At the DFT (r2SCAN) level, Ir impurity in Ni3 Si1 [Pm-3m] (element-rich limits at μi = μi(pure element) or where a vacancy formation energy reaches zero, other compounds neglected) (remark: this method missed its lab check) shows an equilibrium activation energy for diffusion by the Ni vacancy mechanism, relative to its most stable site (Ni-rich limit) of 2.84 eV and an equilibrium Ea for Ni-vacancy-assisted diffusion from the ground-state site, Si-rich of 2.26 eV.